Simulation summary

scalar-relativistic ωB97M-V gives a single gas-phase pair of neutral P and S atoms (lowest electronic state found, spin-unrestricted) (remark: unlike r2SCAN's) an excess of α over β electrons at an interatomic distance of 0.5 Å of 1.

scalar-relativistic r²SCAN gives a single gas-phase pair of neutral O and F atoms (lowest electronic state found, spin-unrestricted) an excess of α over β electrons at an interatomic distance of 0.8 Å of 1, an excess of α over β electrons at an interatomic distance of 0.9 Å of 1, an excess of α over β electrons at an interatomic distance of 1 Å of 1, an excess of α over β electrons at an interatomic distance of 1.1 Å of 1 and an excess of α over β electrons at an interatomic distance of 1.2 Å of 1.

scalar-relativistic ωB97M-V predicts that a single gas-phase pair of neutral In and Cs atoms (lowest electronic state found, spin-unrestricted) (remark: unlike r2SCAN's) has an excess of α over β electrons at an interatomic distance of 0.6 Å of 2 and an excess of α over β electrons at an interatomic distance of 0.7 Å of 4.

scalar-relativistic ωB97M-V predicts that an isolated pair of neutral Be and Mg atoms (lowest electronic state found, spin-unrestricted) (remark: unlike r2SCAN's) has an excess of α over β electrons at an interatomic distance of 2 Å of 0.00.